Computed values

Within PBE0-D3(BJ)//ωB97X-D3(BJ), gaseous AcOH (name: acetic acid) is found to have a vertical ionization energy of 10.65 eV and a first adiabatic ionization energy of 10.31 eV.
gaseous AlCl2(NMe3) (name: dichloro(trimethylamine)aluminium) was studied in r2SCAN-D4//ωB97X-D3(BJ) (remark: not checked against measurements), where its vertical ionization energy equals 7.09 eV, its first adiabatic ionization energy equals 5.90 eV, its vertical first electron affinity equals 0.34 eV, its adiabatic electron affinity equals 1.04 eV and its anion VDE equals 2.02 eV.
gaseous CrO2H2 (name: dihydridodioxochromium) was studied in r2SCAN-D4//ωB97X-D3(BJ) (remark: not checked against measurements; the double hybrid and the other functionals disagree), where its vertical ionization energy equals 12.04 eV, its adiabatic ionisation potential (AIP) for forming the rearranged cation equals 8.24 eV, its vertical first electron affinity equals 2.41 eV, its adiabatic electron affinity equals 3.03 eV and its anion VDE equals 3.37 eV.
gaseous SiEtCl (name: chloro(ethyl)silicon) was studied in B2GP-PLYP-D3(BJ)//ωB97X-D3(BJ) (remark: not checked against measurements), where its vertical ionization energy equals 8.69 eV, its first adiabatic ionization energy equals 8.27 eV, its vertical first electron affinity equals 0.65 eV and its anion VDE equals 1.04 eV.
Within CCSD(T)//ωB97X-D3(BJ), gaseous Mo(NCMe) (name: (acetonitrile)molybdenum) (remark: not checked against measurements) is found to have a vertical ionization energy of 7.15 eV, an adiabatic ionisation potential (AIP) for forming the rearranged cation of 5.59 eV and a vertical first electron affinity of 0.69 eV.
gaseous BMe3(AsH3) (name: (arsine)trimethylboron) was studied in ωB97M-V//ωB97X-D3(BJ) (remark: not checked against measurements), where its vertical ionization energy equals 10.12 eV, its first adiabatic ionization energy equals 9.03 eV, its adiabatic electron affinity EA_ad (anion fragments into a weakly bound complex) equals 0.22 eV and its VDE (fragmented anion, loosely held together) equals 2.34 eV.
gaseous BI (name: boron monoiodide) was studied in PBE0-D3(BJ)//ωB97X-D3(BJ), where its vertical ionization energy equals 9.26 eV and its first adiabatic ionization energy equals 9.05 eV.
gaseous GaCl(NEtMe) (name: chloro(ethylmethylamido)gallium) was studied in PBE0-D3(BJ)//ωB97X-D3(BJ) (remark: not checked against measurements), where its vertical ionization energy equals 8.22 eV, its vertical first electron affinity equals 1.51 eV, its adiabatic electron affinity equals 2.25 eV and its anion VDE equals 2.82 eV.
Within B2GP-PLYP-D3(BJ)//ωB97X-D3(BJ), gaseous Ta(allyl)Cl4 (name: (allyl)tetrachlorotantalum) (remark: not checked against measurements) is found to have a vertical ionization energy of 9.34 eV, an adiabatic ionisation potential (AIP) for forming the rearranged cation of 8.35 eV, a vertical first electron affinity of 1.95 eV, an adiabatic electron affinity of 2.36 eV and an anion VDE of 2.73 eV.
gaseous dmae (name: 2-dimethylaminoethoxyl radical) was studied in PBE0-D3(BJ)//ωB97X-D3(BJ) (remark: not checked against measurements), where its vertical ionization energy equals 8.09 eV, its adiabatic ionisation potential (AIP) for forming the rearranged cation equals 5.05 eV, its vertical first electron affinity equals 1.32 eV and its anion VDE equals 1.85 eV.
Within CCSD(T)//ωB97X-D3(BJ), gaseous GaH2(NEtMe) (name: (ethylmethylamido)dihydridogallium) is found to have a vertical ionization energy of 8.33 eV.
gaseous NEt (name: ethylnitrene) was studied in PBE0-D3(BJ)//ωB97X-D3(BJ) (remark: not checked against measurements), where its vertical ionization energy equals 10.60 eV, its adiabatic ionisation potential (AIP) for forming the rearranged cation equals 6.89 eV, its vertical first electron affinity equals 0.02 eV and its anion VDE equals 0.18 eV.
gaseous ZnEtF (name: ethylfluorozinc) was studied in r2SCAN-D4//ωB97X-D3(BJ) (remark: this method's mean absolute error is over its lab check's limit), where its vertical ionization energy equals 10.29 eV.
gaseous CH2F2 (name: difluoromethane) was studied in CCSD(T)//ωB97X-D3(BJ), where its vertical ionization energy equals 13.50 eV and its first adiabatic ionization energy equals 12.70 eV.
Within r2SCAN-D4//ωB97X-D3(BJ), gaseous Si(O)HBr (name: bromohydridooxosilicon) (remark: this method's mean absolute error is over its lab check's limit) is found to have a vertical ionization energy of 10.80 eV.
gaseous PI (name: phosphorus monoiodide) was studied in PBE0-D3(BJ)//ωB97X-D3(BJ) (remark: not checked against measurements), where its vertical ionization energy equals 8.75 eV, its first adiabatic ionization energy equals 8.70 eV, its vertical first electron affinity equals 1.27 eV, its adiabatic electron affinity equals 1.38 eV and its anion VDE equals 1.43 eV.
gaseous PO(OMe)2 (name: dimethoxooxophosphorus) was studied in CCSD(T)//ωB97X-D3(BJ) (remark: not checked against measurements), where its vertical ionization energy equals 8.74 eV, its first adiabatic ionization energy equals 7.26 eV, its vertical first electron affinity equals 1.22 eV, its adiabatic electron affinity equals 2.29 eV and its anion VDE equals 3.26 eV.
gaseous V(SH) (name: (sulfanyl)vanadium) was studied in r2SCAN-D4//ωB97X-D3(BJ) (remark: not checked against measurements), where its vertical ionization energy equals 7.15 eV, its first adiabatic ionization energy equals 7.12 eV and its adiabatic electron affinity equals 0.70 eV.
gaseous SeO(OH) (name: hydroxooxoselenium) was studied in CCSD(T)//ωB97X-D3(BJ) (remark: not checked against measurements), where its vertical ionization energy equals 9.03 eV, its first adiabatic ionization energy equals 8.91 eV, its vertical first electron affinity equals 1.10 eV, its adiabatic electron affinity equals 1.48 eV and its anion VDE equals 1.65 eV.
Within PBE0-D3(BJ)//ωB97X-D3(BJ), gaseous NiCl2(OH2) (name: aquadichloronickel) (remark: not checked against measurements) is found to have a vertical ionization energy of 10.21 eV, a first adiabatic ionization energy of 9.98 eV, a vertical first electron affinity of 1.95 eV, an adiabatic electron affinity EA_ad (anion fragments into a weakly bound complex) of 2.49 eV and a VDE (fragmented anion, loosely held together) of 3.40 eV.
gaseous TeCl(NH2) (name: amidochlorotellurium) was studied in CCSD(T)//ωB97X-D3(BJ) (remark: not checked against measurements), where its vertical ionization energy equals 8.60 eV, its first adiabatic ionization energy equals 8.39 eV, its vertical first electron affinity equals 0.09 eV, its adiabatic electron affinity equals 1.45 eV and its anion VDE equals 3.00 eV.
gaseous Mo(NtBu)2Me2 (name: bis(tert-butylimido)dimethylmolybdenum) was studied in PBE0-D3(BJ)//ωB97X-D3(BJ) (remark: not checked against measurements), where its vertical ionization energy equals 7.99 eV, its first adiabatic ionization energy equals 7.47 eV, its vertical first electron affinity equals 0.16 eV, its adiabatic electron affinity equals 0.78 eV and its anion VDE equals 1.34 eV.
gaseous Ru(O2CH) (name: (formato)ruthenium) was studied in r2SCAN-D4//ωB97X-D3(BJ) (remark: not checked against measurements), where its vertical ionization energy equals 8.08 eV, its first adiabatic ionization energy equals 7.70 eV and its adiabatic electron affinity equals 1.23 eV.
Within B2GP-PLYP-D3(BJ)//ωB97X-D3(BJ), gaseous GaH3(AsH3) (name: (arsine)trihydridogallium) (remark: not checked against measurements) is found to have a vertical ionization energy of 10.23 eV, a first adiabatic ionization energy of 9.12 eV, an adiabatic electron affinity EA_ad (anion fragments into a weakly bound complex) of 0.40 eV and a VDE (fragmented anion, loosely held together) of 2.50 eV.
Within PBE0-D3(BJ)//ωB97X-D3(BJ), gaseous P(CF3)3 (name: tris(trifluoromethyl)phosphine) is found to have a vertical ionization energy of 11.35 eV.
Within CCSD(T)//ωB97X-D3(BJ), gaseous GaMe2(NMe2) (name: (dimethylamido)dimethylgallium) is found to have a vertical ionization energy of 8.00 eV.
Within CCSD(T)//ωB97X-D3(BJ), gaseous CF3CHO (name: trifluoroacetaldehyde) is found to have a vertical ionization energy of 11.67 eV, a first adiabatic ionization energy of 11.19 eV and an adiabatic electron affinity of 0.38 eV.
Within r2SCAN-D4//ωB97X-D3(BJ), gaseous SiH2Me2 (name: dimethylsilane) (remark: not checked against measurements) is found to have a vertical ionization energy of 10.80 eV and a first adiabatic ionization energy of 9.78 eV.
Within r2SCAN-D4//ωB97X-D3(BJ), gaseous RhCp(CO)(PMe3) (name: carbonyl(cyclopentadienyl)(trimethylphosphine)rhodium) (remark: not checked against measurements) is found to have a vertical ionization energy of 6.57 eV and a first adiabatic ionization energy of 6.31 eV.
gaseous BMe2(OMe) (name: methoxydimethylborane) was studied in r2SCAN-D4//ωB97X-D3(BJ) (remark: not checked against measurements), where its vertical ionization energy equals 9.92 eV and its first adiabatic ionization energy equals 9.23 eV.
Within r2SCAN-D4//ωB97X-D3(BJ), gaseous Nb(NtBu)H2 (name: (tert-butylimido)dihydridoniobium) (remark: not checked against measurements) is found to have a vertical ionization energy of 7.12 eV, a vertical first electron affinity of 0.51 eV, an adiabatic electron affinity of 1.03 eV and an anion VDE of 1.54 eV.
gaseous TiCl3(OtBu) (name: (tert-butoxo)trichlorotitanium) was studied in B2GP-PLYP-D3(BJ)//ωB97X-D3(BJ) (remark: not checked against measurements), where its vertical ionization energy equals 10.96 eV, its vertical first electron affinity equals 1.19 eV, its adiabatic electron affinity equals 1.92 eV and its anion VDE equals 2.45 eV.